Calculated properties

According to MACE-MPA-0 (machine-learned potential), HfTi4Mn (C2/m, No. 12) ((001) biaxial strain, ε = -2.4%) has a lowest optical phonon at the zone centre (negative if imaginary) of 96.96 cm⁻¹. According to GGA-PBEsol, HfTiN2O (I4mm, No. 107) (remark: without LO-TO splitting) has a highest zone-center phonon frequency of 811 cm-1.